DFT results

1. gaseous SiF3(NMe2), name: (dimethylamino)trifluorosilane: ωB97M-V//ωB97X-D3(BJ) (remark: not checked against measurements) VIE 9.54 eV, IP_ad 8.94 eV
2. gaseous BMe2(OH2), name: aquadimethylboron: CCSD(T)//ωB97X-D3(BJ) (remark: not checked against measurements) VIE 6.00 eV, IP_ad 4.64 eV, adiabatic EA (anion relaxes to weakly associated fragments) 0.54 eV, E(neutral) − E(anion) at the optimised anion geometry (weakly bound fragments) 0.99 eV
3. gaseous InFCl2, name: dichlorofluoroindium: PBE0-D3(BJ)//ωB97X-D3(BJ) (remark: not checked against measurements) VIE 11.76 eV, IP_ad 11.16 eV, vertical electron affinity (VEA) 1.27 eV, EA_ad 2.45 eV, vertical detachment energy (VDE) of the anion 3.48 eV
4. gaseous ClO3F, name: fluorotrioxochlorine: r²SCAN-D4//ωB97X-D3(BJ) (remark: not checked against measurements) VIE 12.73 eV, IP_ad 12.60 eV, EA_ad 2.81 eV, vertical detachment energy (VDE) of the anion 4.44 eV
5. gaseous FeCl(CO)3, name: tricarbonylchloroiron: PBE0-D3(BJ)//ωB97X-D3(BJ) (remark: not checked against measurements; a ground state's spin is unsure) VIE 8.51 eV, IP_ad 7.73 eV, vertical electron affinity (VEA) 1.37 eV, EA_ad 2.75 eV
6. gaseous BCl2(PH3), name: dichloro(phosphine)boron: CCSD(T)//ωB97X-D3(BJ) (remark: not checked against measurements) VIE 6.56 eV, IP_ad 6.10 eV, vertical electron affinity (VEA) 0.27 eV, EA_ad 1.02 eV, vertical detachment energy (VDE) of the anion 3.19 eV
7. gaseous IrMe2, name: dimethyliridium: B2GP-PLYP-D3(BJ)//ωB97X-D3(BJ) (remark: not checked against measurements) VIE 7.99 eV, IP_ad 7.92 eV, vertical electron affinity (VEA) 1.07 eV
8. gaseous Zn(OSiMe3)2, name: bis(trimethylsiloxo)zinc: ωB97M-V//ωB97X-D3(BJ) (remark: not checked against measurements) VIE 9.79 eV, IP_ad 8.97 eV, EA_ad 0.74 eV, vertical detachment energy (VDE) of the anion 2.29 eV
9. gaseous H2, name: hydrogen: PBE0-D3(BJ)//ωB97X-D3(BJ) VIE 16.23 eV, IP_ad 15.09 eV
10. gaseous SnHF, name: fluorohydridotin: CCSD(T)//ωB97X-D3(BJ) (remark: not checked against measurements) VIE 9.61 eV, IP_ad 9.43 eV, vertical electron affinity (VEA) 1.05 eV, EA_ad 1.14 eV, vertical detachment energy (VDE) of the anion 1.19 eV
11. gaseous B(OH)2, name: dihydroxoboron: B2GP-PLYP-D3(BJ)//ωB97X-D3(BJ) (remark: not checked against measurements) VIE 8.47 eV, IP_ad 6.74 eV, vertical electron affinity (VEA) 0.18 eV, EA_ad 0.40 eV, vertical detachment energy (VDE) of the anion 0.71 eV
12. gaseous HfCp2, name: bis(cyclopentadienyl)hafnium: ωB97M-V//ωB97X-D3(BJ) (remark: not checked against measurements; a ground state's spin is unsure) VIE 5.37 eV, IP_ad 5.23 eV, vertical electron affinity (VEA) 0.02 eV
13. gaseous Ca(allyl), name: (allyl)calcium: CCSD(T)//ωB97X-D3(BJ) (remark: not checked against measurements) VIE 5.39 eV, IP_ad 5.31 eV, vertical electron affinity (VEA) 0.84 eV, EA_ad 0.92 eV, vertical detachment energy (VDE) of the anion 0.97 eV
14. gaseous WF5(OEt), name: ethoxopentafluorotungsten: PBE0-D3(BJ)//ωB97X-D3(BJ) (remark: not checked against measurements) VIE 12.02 eV, vertical electron affinity (VEA) 1.79 eV, EA_ad 2.28 eV, vertical detachment energy (VDE) of the anion 2.92 eV
15. gaseous TaF, name: tantalum monofluoride: r²SCAN-D4//ωB97X-D3(BJ) (remark: not checked against measurements; includes a large, rough spin-orbit shift) VIE 7.38 eV, IP_ad 7.33 eV, vertical electron affinity (VEA) 0.74 eV, EA_ad 0.79 eV, vertical detachment energy (VDE) of the anion 0.89 eV
16. gaseous TiCp(NMe2), name: (cyclopentadienyl)(dimethylamido)titanium: PBE0-D3(BJ)//ωB97X-D3(BJ) (remark: not checked against measurements) VIE 5.83 eV, adiabatic ionisation energy to the rearranged cation 5.57 eV